Calculated properties

According to GGA-PBEsol, ZrWC₂ (P6̄m2) has an elastic-constant Debye temperature T_D of 560.6 K.
According to GGA-PBEsol, PtAu (P4/mmm) has an elastic-constant Debye temperature T_D of 184.8 K.
At the GGA-PBEsol level, RbAgBr2 (P4/mmm) shows an elastic-constant Debye temperature T_D of 145.1 K.
At the GGA-PBEsol level, ordered HgTe₀.₇₅S₀.₂₅ (P4̄3m) shows an elastic-constant Debye temperature T_D of 127.5 K.
At the DFT-LDA level, LaSc3P4 (Pm-3m) shows an elastic-constant Debye temperature T_D of 456.2 K.
According to GGA-PBEsol, RuNiAl2 (P4/mmm) has an elastic-constant Debye temperature T_D of 558.5 K.
According to GGA-PBE, hcp hafnium has an elastic-constant Debye temperature T_D of 243.0 K. Experiment gives it a Debye temperature of 254 K.
At the GGA-PBEsol level, Rb₂IF (P4/mmm) shows an elastic-constant Debye temperature T_D of 141.1 K.